Simulation summary

We ran r2SCAN+D3(BJ) on BCl$_{3}$ (boron trichloride) (P6$_{3}$/m) (P = 3 GPa) and found that its lowest optical phonon at the zone centre (negative if imaginary) is 69.56 cm⁻¹. We ran hybrid DFT (HSE06) on Ca$_{2}$ZnO$_{3}$ (Pnma) and found that its density is 4.248 g/cm³, its mean distance to the nearest neighbour is 2.111 Å, its lattice constant a is 7.050 Å, its lattice constant b is 3.268 Å, its lattice constant c is 13.13 Å and its mean distance from the Ca site to its first shell of neighbours is 2.432 Å. When Au3Si (Pm-3m) is calculated with DFT (r2SCAN), the volume is 17.1 Å³/atom. We ran DFT (r2SCAN) on TiFeCoGa (F$\bar{4}$3m) and found that its formation energy is -0.38 eV/atom.